Task: estimate the N12 result for GaNiSn (F-43m, #216).
Answer: heat of formation -0.4 eV per atom

Task: estimate the rSCAN result for In$_2$S$_2$SeTeZn (P1, #1) (remark: doubtful: it includes the strain energy of another functional's geometry).
Answer: heat of formation -0.7 eV per atom

Q: What does r2SCAN-L give for AgCuRhSi (F-43m, #216)?
A: The heat of formation is 0.0 eV per atom.

Q: What does DFT-r2SCAN give for Cd2VO4 (C2/m)?
A: The heat of formation is -1.7 eV per atom.

Task: estimate the r2SCAN-L result for Ti2Ru3 (I4/mmm) (remark: doubtful: it includes the strain energy of another functional's geometry).
Answer: heat of formation -0.5 eV per atom

Task: estimate the DFT-r2SCAN result for Hf3TiO8 (C2/m).
Answer: heat of formation -3.6 eV per atom

Q: What does PET-OMat-S (machine-learned potential) give for InSbTi (P4/nmm, #129)?
A: The heat of formation is -0.2 eV per atom.

Q: What does PET-OMAD-S (machine-learned potential) give for MoRh$_2$W (Cmmm, #65)?
A: The heat of formation is -0.2 eV per atom.

When MgMoO4 (monoclinic, C2/m) is measured, the formation enthalpy is -1400.4 kJ/mol (298 K).
Task: estimate the r2SCAN+rVV10 result for magnesium molybdate (P2$_1$/c, #14).
Answer: heat of formation -2.4 eV per atom

Q: What does DFT-r2SCAN give for Cd$_2$SiTe$_4$ (I-42m, #121)?
A: The heat of formation is -0.4 eV per atom.

Q: What does AM05 give for AlCuSe$_4$Si (I-4, #82)?
A: The heat of formation is -0.5 eV per atom.

Task: estimate the DFT-PBEsol result for NbTiN (P31m).
Answer: heat of formation -1.3 eV per atom

Task: estimate the DFT-r2SCAN result for GaMg$_6$Zn (Pm-3, #200).
Answer: heat of formation 0.0 eV per atom

Task: estimate the DFT-PBEsol result for C$_2$SeTeZr$_4$ (P-6m2, #187).
Answer: heat of formation -1.2 eV per atom

Task: estimate the DFT-PBEsol result for Lu$_2$N$_3$Zr (P-3m1, #164).
Answer: heat of formation -2.0 eV per atom

Task: estimate the MS1 result for Ba$_3$Sr (Cmmm, #65).
Answer: heat of formation 0.0 eV per atom

Q: What does MACE-MPA-0 (machine-learned potential) give for Ca$_4$O$_5$Sr (C2/m, #12)?
A: The heat of formation is -3.0 eV per atom.

Q: What does DFT-PBEsol give for Sr2AlVO6 (Fm-3m)?
A: The heat of formation is -2.9 eV per atom.

Q: What does MS-B86bl give for CaCsFI$_3$Rb (Imm2, #44)?
A: The heat of formation is -2.0 eV per atom.

Task: estimate the RPA@r2SCAN result for CaAuF5 (P-1) (remark: doubtful: it includes the strain energy of another functional's geometry).
Answer: heat of formation -2.3 eV per atom

Task: estimate the MS-B86bl result for KScTe$_2$ (P-42$_1$m, #113).
Answer: heat of formation -1.1 eV per atom

Q: What does AM05 give for Co$_2$Cu$_7$Fe (Pm, #6) (remark: doubtful: it includes the strain energy of another functional's geometry)?
A: The heat of formation is 0.1 eV per atom.

Q: What does DFT-r2SCAN give for CoIrSb$_2$Te$_2$ (P2$_1$, #4)?
A: The heat of formation is -0.3 eV per atom.

Q: What does DFT-HSE06 give for MoPd$_5$ (Cmmm, #65)?
A: The heat of formation is -0.1 eV per atom.